Computed values

Calculations on the Mg-Ag-Ga compound MgAgGa₂ [#123] with r2SCAN yield an Ag 4d partial density of states at the Fermi level per eV per Ag atom of 0.064, a Ga 4s partial density of states at the Fermi level per eV per Ga atom of 0.098 and a Ga 4p partial density of states at the Fermi level per eV per Ga atom of 0.37. Calculations on the Mg-Zn-Al compound Mg₃ZnAl₁₂ [#123] with r2SCAN yield an average QTAIM charge of Mg of 1.55 e, an average QTAIM charge of Zn of -0.50 e and an average QTAIM charge of Al of -0.35 e. With r2SCAN+rVV10, we obtain for C12H12CoN4O4 [C2/c] a theoretical E_gap of 1.76 eV. Calculations on C₁₀H₂₁ClCuN₃Si [#2] with r2SCAN+rVV10 yield a dNN(H–C) of 1.09 Å, a dNN(N–C) of 1.33 Å, a dNN(N–Si) of 1.78 Å, a dNN(N–Cu) of 1.85 Å and a dNN(Cu–Cl) of 2.09 Å. Calculations on the Y-Sc-Ni-Zn compound YScNiZn [#216] with r2SCAN yield a ⟨V_Bader⟩(Y) of 15.6 Å3, a ⟨V_Bader⟩(Sc) of 12.4 Å3, a ⟨V_Bader⟩(Ni) of 24.4 Å3 and a ⟨V_Bader⟩(Zn) of 23.2 Å3. Calculations on the Ti-Mo-Rh compound Ti₈Mo₂Rh [#12] with r2SCAN yield a net magnetization of 0.00 μ_B/atom. Calculations on Y₂S₃ (diyttrium trisulfide) [#12] with r2SCAN+rVV10 yield a compression modulus of 54 GPa. With r2SCAN, we obtain for the magnesium hafnium ruthenium boride MgHf₂Ru₅B₂ [#127] a reflectivity at 450 nm of 45 %, a reflectivity at 550 nm of 45 %, a reflectivity at 633 nm of 45 % and a reflectivity at 650 nm of 45 %.